Computed values

4H-SiC [P63mc], Sb_C center, 4H polytype, hexagonal (h) C site, neutral, 1 unpaired electron, 1e20 defects/cm³, 300 K, relaxation-time approximation / r²SCAN + T-matrix and Boltzmann transport (remark: this method missed its lab check; leaves out scattering by the defect's spin or reorientation) / 50% accumulation frequency of the lattice thermal conductivity 2.6 THz / Λ_ph at 50% cumulative κ_ph 790 nm
corundum (Al2O3), Co_Al center, 1e20 neutral defects per cm³ at 300 K, in the relaxation time approximation / r²SCAN + T-matrix and Boltzmann transport (remark: this method missed its lab check) / 50% accumulation frequency of the lattice thermal conductivity 4.7 THz / Λ_ph at 50% cumulative κ_ph 52 nm
zinc-blende Ge0.5Si0.5, Pb_Si center, ordered structure, neutral defects at 1 × 10²⁰ cm⁻³, 300 K, RTA / r²SCAN + T-matrix and Boltzmann transport (remark: this method missed its lab check; the real, disordered material conducts heat much less well) / 50% accumulation frequency of the lattice thermal conductivity 2.6 THz / Λ_ph at 50% cumulative κ_ph 110 nm
MgO, Nb_Mg center, defect conc. 1E20/cm³, zero charge, 3 unpaired e⁻, temp. 300 K, relaxation-time approx. / r²SCAN + T-matrix and Boltzmann transport (remark: this method missed its lab check; leaves out scattering by the defect's spin or reorientation) / 50% accumulation frequency of the lattice thermal conductivity 6.1 THz / Λ_ph at 50% cumulative κ_ph 25 nm
zinc-blende BP [F-43m], Ge on B's site, charge +1, no free-carrier scattering, 1e20 defects/cm³, 300 K, relaxation-time approximation / PBEsol (partly with r²SCAN force constants) + T-matrix and Boltzmann transport (remark: the same calculation in r2SCAN missed its lab check on dopants that give free carriers; from a small supercell, whose images affect the defect strongly) / 50% accumulation frequency of the lattice thermal conductivity 3.3 THz / Λ_ph at 50% cumulative κ_ph 370 nm
diamond (C), Cd_C center, defect density 1e20 cm-3, +1 charge state, 3 unpaired spins, 300 K, BTE-RTA, electron-phonon scattering not included / HSE06 (partly with r²SCAN force constants) + T-matrix and Boltzmann transport (remark: the same calculation in r2SCAN missed its lab check on dopants that give free carriers; leaves out scattering by the defect's spin or reorientation; from a small supercell, whose images affect the defect strongly) / 50% accumulation frequency of the lattice thermal conductivity 12 THz / Λ_ph at 50% cumulative κ_ph 190 nm
GaN, O_i center, charge state +1, 1 unpaired electron, free-carrier scattering neglected, defect concentration 1 × 10²⁰ cm⁻³, T = 300 K, RTA / HSE06 (partly with r²SCAN force constants) + T-matrix and Boltzmann transport (remark: the same calculation in r2SCAN missed its lab check on dopants that give free carriers; the defect's scattering is probably a little low; leaves out scattering by the defect's spin or reorientation; from a small supercell, whose images affect the defect strongly) / 50% accumulation frequency of the lattice thermal conductivity 2.2 THz / Λ_ph at 50% cumulative κ_ph 870 nm
wurtzite AlN [P63mc], interstitial H, charge -1, no free-carrier scattering, 1e20 defects/cm³, 300 K, relaxation-time approximation / PBEsol (partly with r²SCAN force constants) + T-matrix and Boltzmann transport (remark: the same calculation in r2SCAN missed its lab check on dopants that give free carriers; the defect's scattering is probably a little low) / 50% accumulation frequency of the lattice thermal conductivity 4.4 THz / Λ_ph at 50% cumulative κ_ph 320 nm
ZnInGaO4 [R3m], vacancy on In's site, ordered model, charge -3, no free-carrier scattering, 1e20 defects/cm³, 300 K, relaxation-time approximation / PBEsol (partly with r²SCAN force constants) + T-matrix and Boltzmann transport (remark: the same calculation in r2SCAN missed its lab check on dopants that give free carriers; the defect's scattering is probably a little low; the real, disordered material conducts heat much less well; a lower structure may have been missed; this charge state may not be the stable one) / 50% accumulation frequency of the lattice thermal conductivity 1.3 THz / Λ_ph at 50% cumulative κ_ph 200 nm
Ge, Ga_Ge center, defects of charge -1 at 1×10²⁰ cm⁻³, 300 K, single-mode relaxation time approximation, no scattering by free electrons or holes / PBEsol (partly with r²SCAN force constants) + T-matrix and Boltzmann transport (remark: the same calculation in r2SCAN missed its lab check on dopants that give free carriers; the host's gap nearly or wholly closes in this functional) / 50% accumulation frequency of the lattice thermal conductivity 1.3 THz / Λ_ph at 50% cumulative κ_ph 460 nm
rutile SnO2 [P42/mnm], In on Sn's site, charge -1, no free-carrier scattering, 1e20 defects/cm³, 300 K, relaxation-time approximation / HSE06 (partly with r²SCAN force constants) + T-matrix and Boltzmann transport (remark: the same calculation in r2SCAN missed its lab check on dopants that give free carriers; the defect's scattering is probably a little low) / 50% accumulation frequency of the lattice thermal conductivity 3.0 THz / Λ_ph at 50% cumulative κ_ph 85 nm
cubic BAs, Fe_i center, defect conc. 1E20/cm³, zero charge, 2 unpaired e⁻, temp. 300 K, relaxation-time approx. / r²SCAN + T-matrix and Boltzmann transport (remark: this method missed its lab check; leaves out scattering by the defect's spin or reorientation) / 50% accumulation frequency of the lattice thermal conductivity 2.5 THz / Λ_ph at 50% cumulative κ_ph 510 nm
c-BN, F_N center, defects of charge +2 at 1×10²⁰ cm⁻³, 300 K, single-mode relaxation time approximation, no scattering by free electrons or holes / HSE06 (partly with r²SCAN force constants) + T-matrix and Boltzmann transport (remark: the same calculation in r2SCAN missed its lab check on dopants that give free carriers; the defect's scattering is probably a little low) / 50% accumulation frequency of the lattice thermal conductivity 9.6 THz / Λ_ph at 50% cumulative κ_ph 210 nm
Si, I_Si center, defects of charge +1 at 1×10²⁰ cm⁻³, 300 K, single-mode relaxation time approximation, no scattering by free electrons or holes / PBEsol (partly with r²SCAN force constants) + T-matrix and Boltzmann transport (remark: the same calculation in r2SCAN missed its lab check on dopants that give free carriers; rough, as its electronic state depends on the k-points) / 50% accumulation frequency of the lattice thermal conductivity 1.4 THz / Λ_ph at 50% cumulative κ_ph 470 nm